First-principles data

formula	symmetry	case	theory	remark	energy released on relaxing charge state -1 from the equilibrium geometry of charge state -2 to its own [eV]	dimensionless Huang–Rhys coupling constant S for the defect relaxing in charge state -1 from its charge -2 geometry	ħΩ (charge -1, -1/-2 configuration coordinate) [meV]	energy released on relaxing charge state -2 from the equilibrium geometry of charge state -1 to its own [eV]	dimensionless Huang–Rhys coupling constant S for the defect relaxing in charge state -2 from its charge -1 geometry	ħΩ (charge -2, -1/-2 configuration coordinate) [meV]
4H-SiC	P63mc	C on Si's site next to Mg on Si's site, on the quasi-cubic site of Si and the quasi-cubic site of Si, net spin 1 μB at charge -1 and 0 μB at charge -2	HSE06	such values missed their lab check	0.40	5.5	65	0.45	5.7	73